Calculated properties

Task: estimate the PBEsol result for ZrPdGe2 in P4/nmm (on the lattice of ZrAuGe2).
Answer: resistivity at 300 K 42.5 μΩ cm

Q: What does PBEsol give for VMoSi2C4 in P3m1 (on the lattice of WMoSi2C4)?
A: The resistivity at 300 K is 157.8 μΩ cm.

Q: What does PBEsol give for W4MoC5 in Amm2?
A: The resistivity at 300 K is 10.4 μΩ cm.

Task: estimate the PBEsol result for orthorhombic Zr2W2C3 in #44 (on the lattice of Ti2W2C3).
Answer: resistivity at 300 K 32.1 μΩ cm